| formula | symmetry | theory | remark | enthalpy of mixing ΔH_mix from the Pmmn end members Ag3In and Ag3Au [meV per atom] |
|---|---|---|---|---|
| Ag12In3Au | Fmm2 | SG4 | doubtful: it includes the strain energy of another functional's geometry | -2.169 |
| Ag6InAu | Pmm2 | MACE-MPA-0 (machine-learned potential) | - | -0.884 |